DFT results

CrThO5 (Pbcn) (no spin) was studied in r²SCAN+rVV10, where its density equals 5.25 g/cm³ and its cohesive energy equals 6.26 eV/atom.
Within r²SCAN+rVV10, AgBi2Te4 (R3) is found to have a density of 7.80 g/cm³, an energy above competing phases of 28 meV/atom and a cohesive energy of 2.79 eV/atom.
Within r²SCAN+rVV10, HfRu2Se6 (P3m1) is found to have a density of 7.23 g/cm³, an energy above competing phases of 158 meV/atom and a cohesive energy of 4.75 eV/atom.
Be₂CoSi (I4̄m2) was studied in r2SCAN, where its density equals 4.71 g/cm³, its energy above competing phases equals 20 meV/atom, its cohesive energy equals 4.49 eV/atom and its states at Fermi level equals 0.27 per eV per atom.
GaSi₂V (C2) was studied in r2SCAN, where its density equals 5.13 g/cm³, its energy above competing phases equals 34 meV/atom, its cohesive energy equals 4.53 eV/atom and its states at Fermi level equals 0.42 per eV per atom.
CuF₇SrZn (P2₁/c) was studied in r2SCAN, where its density equals 4.62 g/cm³ and its cohesive energy equals 4.07 eV/atom.
Within r2SCAN, O₁₃S₂Sr₂Ta₂ (Cmce) is found to have a density of 4.84 g/cm³ and a cohesive energy of 5.90 eV/atom.
AlAsF₈ (C2/m) was studied in r2SCAN, where its density equals 3.15 g/cm³, its energy above competing phases equals 4 meV/atom and its cohesive energy equals 4.22 eV/atom.
Within r²SCAN+U+rVV10, MgO₆SnY₂ (P2₁/c) (spin polarisation off) is found to have a density of 5.85 g/cm³.
AlC₄V₄ (I4/m) was studied in r2SCAN, where its density equals 5.19 g/cm³, its energy above competing phases equals 117 meV/atom, its cohesive energy equals 6.32 eV/atom and its states at Fermi level equals 0.38 per eV per atom.
InO₅RhTi (P2₁/c) was studied in r2SCAN, where its density equals 6.43 g/cm³, its energy above competing phases equals 25 meV/atom and its cohesive energy equals 5.42 eV/atom.
Within r²SCAN+rVV10, Mg₃PSb (P2₁2₁2) is found to have a density of 2.99 g/cm³, an energy above competing phases of 33 meV/atom and a cohesive energy of 2.98 eV/atom.
β-brass (CuZn) (Pm-3m) was studied in r2SCAN, where its density equals 8.61 g/cm³, its cohesive energy equals 2.79 eV/atom and its states at Fermi level equals 0.232 per eV per atom. Experimentally, it has a density of 8.32 g/cm³ (zhanghengite, calculated from X-ray cell).
Within r²SCAN+rVV10, CuAsF5 (P21) is found to have a density of 4.10 g/cm³, an energy above competing phases of 16 meV/atom and a cohesive energy of 3.75 eV/atom.
As₄GeSn₂ (C2/m) was studied in r²SCAN+rVV10, where its density equals 5.41 g/cm³, its energy above competing phases equals 38 meV/atom and its cohesive energy equals 3.36 eV/atom.
InSbSn₃ (C2/m) was studied in r²SCAN+rVV10, where its density equals 5.63 g/cm³, its energy above competing phases equals 40 meV/atom, its cohesive energy equals 3.21 eV/atom and its states at Fermi level equals 0.00 per eV per atom.